Compound & Symmetry & System & Functional & Result & expt. \\
\hline
MnWO4 & C2/m & - & r2SCAN+U & crystal density 5.76 g/cm3; decomposition energy ΔEd (compound minus competing phases) 67 meV/atom & MnWO4 (monoclinic, P2/c): density = 7.2 g/cm³ (298 K) \\
Au2Ta & #139 & - & r2SCAN & crystal density 18.28 g/cm3; decomposition energy ΔEd (compound minus competing phases) 13 meV/atom; E_coh per atom 5.02 eV/atom; D(EF) 0.53 per eV per atom & - \\
Ag2SbTb5 & #33 & - & r2SCAN+rVV10 & crystal density 8.86 g/cm3; decomposition energy ΔEd (compound minus competing phases) 73 meV/atom; D(EF) 0.61 per eV per atom & - \\
BiCd5Cu12Ge5InTe24 & #5 & - & HSEsol & crystal density 6.16 g/cm3; decomposition energy ΔEd (compound minus competing phases) 31 meV/atom & - \\
CsPt4Sn4 & #123 & without spin polarization & r2SCAN & crystal density 11.43 g/cm3; E_coh per atom 4.34 eV/atom; D(EF) 0.414 per eV per atom & - \\
SrPbS2 & P4/mmm & - & r2SCAN+rVV10 & crystal density 5.58 g/cm3; decomposition energy ΔEd (compound minus competing phases) -6 meV/atom; E_coh per atom 4.39 eV/atom & - \\
AlRu2Zr & #225 & - & HSE06 & crystal density 8.79 g/cm3; decomposition energy ΔEd (compound minus competing phases) 11 meV/atom & - \\
cobalt blue (Al2CoO4) & - & - & r2SCAN+U & crystal density 4.41 g/cm3 & density = 4.37 g/cm³ (cubic) \\
CoSiZr & #189 & - & PBEsol & crystal density 6.88 g/cm3; D(EF) 0.83 per eV per atom & - \\
Hf4In4Nb2Pt6SbSn & #5 & - & r2SCAN & crystal density 13.50 g/cm3; decomposition energy ΔEd (compound minus competing phases) 178 meV/atom; E_coh per atom 5.57 eV/atom; D(EF) 0.54 per eV per atom & - \\
Au3CuPd2Zr2 & #11 & - & r2SCAN & crystal density 12.90 g/cm3; E_coh per atom 4.81 eV/atom; D(EF) 0.429 per eV per atom & - \\
KCr2Te4 & Pmmn & - & r2SCAN+rVV10 & crystal density 4.93 g/cm3; decomposition energy ΔEd (compound minus competing phases) -5 meV/atom; E_coh per atom 3.27 eV/atom; D(EF) 0.23 per eV per atom & - \\
IrLiTi2 & #129 & - & PBEsol & crystal density 7.56 g/cm3; decomposition energy ΔEd (compound minus competing phases) 193 meV/atom; D(EF) 0.75 per eV per atom & - \\
InNa4O & #216 & - & r2SCAN & crystal density 2.62 g/cm3; decomposition energy ΔEd (compound minus competing phases) 155 meV/atom; E_coh per atom 2.20 eV/atom; D(EF) 0.22 per eV per atom & - \\
Co2CuNi2 & #164 & - & r2SCAN & crystal density 9.23 g/cm3; decomposition energy ΔEd (compound minus competing phases) 31 meV/atom; E_coh per atom 4.52 eV/atom; D(EF) 0.63 per eV per atom & - \\
C3Ge2V4 & #194 & - & r2SCAN & crystal density 6.35 g/cm3; E_coh per atom 5.92 eV/atom; D(EF) 0.59 per eV per atom & - \\
Ga3Ge2InS2 & #7 & - & r2SCAN & crystal density 4.73 g/cm3; decomposition energy ΔEd (compound minus competing phases) 27 meV/atom; E_coh per atom 3.42 eV/atom & - \\
AuClIn2S3 & #166 & - & r2SCAN+rVV10 & crystal density 5.79 g/cm3; decomposition energy ΔEd (compound minus competing phases) 39 meV/atom; E_coh per atom 3.52 eV/atom & - \\
KNiPtGe2 & F222 & - & r2SCAN & crystal density 6.75 g/cm3; decomposition energy ΔEd (compound minus competing phases) 77 meV/atom; E_coh per atom 4.11 eV/atom; D(EF) 0.34 per eV per atom & - \\
Cu4LiMg3Sb4 & #215 & - & r2SCAN & crystal density 5.89 g/cm3; decomposition energy ΔEd (compound minus competing phases) -25 meV/atom; E_coh per atom 3.07 eV/atom; D(EF) 0.15 per eV per atom & - \\
Ca2CoMnSi2O10 & P-1 & - & r2SCAN & crystal density 3.93 g/cm3; decomposition energy ΔEd (compound minus competing phases) 38 meV/atom; E_coh per atom 5.72 eV/atom & - \\
Al7Cu24Sn & #139 & - & r2SCAN & crystal density 7.73 g/cm3; decomposition energy ΔEd (compound minus competing phases) 20 meV/atom; E_coh per atom 3.97 eV/atom; D(EF) 0.28 per eV per atom & - \\
AlAsCdSe2Zn & #3 & - & r2SCAN & crystal density 4.91 g/cm3; decomposition energy ΔEd (compound minus competing phases) 45 meV/atom; E_coh per atom 3.05 eV/atom & - \\
AlV(P2O7)2 & P-1 & - & r2SCAN+rVV10 & crystal density 2.95 g/cm3; decomposition energy ΔEd (compound minus competing phases) 28 meV/atom; E_coh per atom 5.64 eV/atom & - \\